Calculated properties

Crystal & System & Functional & Remark & Result \\
\hline
atomic chlorine on the Si-terminated (011) surface of MnP-type RhSi (lattice axes b < a < c), precovered with 10.1 F atoms per nm² & supercell area of 1.58 nm² & rev-vdW-DF2 & the surface itself rearranges; an adsorbed state may be short-lived; the layer has a lower arrangement that the search missed; may include a further rebuilding of the surface & shortest Cl-Si distance (adsorbate Cl, surface Si) 2.29 Å; shortest Cl-Rh distance (adsorbate Cl, surface Rh) 2.51 Å \\
Cl(ads) on WSi$_{2}$(112) (tetragonal, Si termination, Si precoverage 12.1 nm⁻²) & supercell area of 1.24 nm² & rev-vdW-DF2 & the surface itself rearranges & shortest Cl-Si distance (adsorbate Cl, surface Si) 2.11 Å \\